1. Zn3Te2I2 (I-42d, #122): r2SCAN+rVV10 net magnetic moment μ 0.0 Bohr magnetons per atom
2. BaTh2RhIr2 (Cmcm): DFT (PBE) net magnetic moment μ 0.0 Bohr magnetons per atom
3. Pa2Ni8P (Amm2, #38): r2SCAN meta-GGA net magnetic moment μ 0.0 Bohr magnetons per atom
4. BaCeN2 (P63/mmc): r2SCAN meta-GGA net magnetic moment μ 0.0 Bohr magnetons per atom
5. Ag Σ5(210) with B and Be: PBE interfacial energy of the grain boundary -0.062 J m⁻², interface separation work (W_sep) 1.58 J m⁻², grain-boundary expansion e_GB 0.661 angstrom
6. RbLaBe4N4 (P4/nbm, #125): HSE06 hybrid DFT computed minimum direct band gap 2.88 eV
7. ordered Na0.5Li0.5F (R-3m, #166): r2SCAN meta-GGA G-modulus 36 GPa, Young's modulus 92 GPa
8. Ir5Ga4Sn2 (P4/mmm), (001) surface: r2SCAN meta-GGA vacuum work function 4.7 eV